In2Al2PBi3 in Pmm2, -1.2% biaxial strain in the (010) plane by MACE-MPA-0 (machine-learned potential) => volume 32.0 Å³/atom
SrCaZr2O6 in Cmmm, on the lattice of BaCaZr2O6 by r²SCAN+rVV10 => directionally averaged hole effective mass (harmonic mean) 1.291 m0